First-principles data

- Mg3CaC6 (Pm, no. 6): DFT (r2SCAN) shear sound speed (polycrystalline) 3.824 km s⁻¹, θD from elastic constants 534.6 K
- Sr3Si5 (P31m, no. 157): DFT (r2SCAN) unit cell dimension a 7.192 Å, lattice parameter c 4.549 Å
- BiZn2SbO6 (R-3, no. 148), Va_Zn (q = 0), vs. pure elements, 40 atoms/cell: hybrid DFT (HSE06) (remark: doubtful: it includes the strain energy of another functional's geometry) formation energy E_f 5.68 eV
- CuLuSrSe3 (Cmcm, no. 63), Zn_Cu, sublattice concentration 1/6: DFT (r2SCAN) calculated largest Eg near the Fermi energy 1.452 eV, calculated energy separation between the highest filled and lowest empty states 0.000 eV
- Li2TlAsI6 (R-3), (11-20) surface, 10.8 Å film: DFT (PBEsol) specific surface energy 0.15 J m⁻²
- Be2Ge2PSbAs2 (C2): DFT (r2SCAN) average distance d_avg from As to the 4 nearest atoms 2.365 Å, average distance d_avg from Sb to the 4 nearest atoms 2.516 Å
- Pt12SnPb3 (Im-3m): DFT (PBEsol) volume per atom 16.6 Å³ per atom
- Sn2Pb3Se2Te3 (C2/m, no. 12), (100) surface, film 12.7 angstroms in thickness: hybrid DFT (HSE06) calculated direct band gap 0.759 eV
- AuNbZr2 (P4/mmm, no. 123): MACE-MPA-0 (machine-learned potential) elastic constant C44 38.81 GPa, ν_VRH 0.362, polycrystalline longitudinal elastic wave velocity vl 4.048 km s⁻¹, shear sound speed (polycrystalline) 1.882 km s⁻¹, θD from elastic constants 231.4 K
- GeTe, Se_Te in a sheet, x_Se = 25%: DFT (r2SCAN) (remark: doubtful) conduction band minimum below the vacuum level 3.54 eV
- Bi8Pd3Pt (R-3, no. 148), (0001) surface, film 11.7 angstroms in thickness: DFT (PBEsol) specific surface energy 0.80 J m⁻²
- Au4HfMg3 (P4/mmm, no. 123): DFT (PBEsol) density of states within about 0.4 eV of the Fermi energy 0.456 states/eV per atom
- InNi2PdSb (P3m1, no. 156), (11-20) surface, film 4.2 angstroms in thickness: hybrid DFT (HSE06) calculated VBM–CBM gap 0.00 eV
- AlIn5P5As (Cm, no. 8), Sb_P (site 1 of 5), sublattice concentration 1/15: EV93 calculated largest Eg near the Fermi energy 1.199 eV, calculated energy separation between the highest filled and lowest empty states 1.199 eV
- Ti2WHfO8 (P-4m2, no. 115), N_O (next to 1 Ti and 2 W), x_N = 6.25%: DFT (r2SCAN) (remark: doubtful: the cells may differ in a second way, such as a distortion that only some of them made, so their differences needn't come from the stated change) density of states within about 0.4 eV of the Fermi energy 0.209 states/eV per atom
- Co3Si3Ge (Cm, no. 8): DFT (LDA) (remark: doubtful: it includes the strain energy of another functional's geometry) Co3Ge4–Co3Si4 mixing energy (C2/m endmembers as reference) 0.920 meV per atom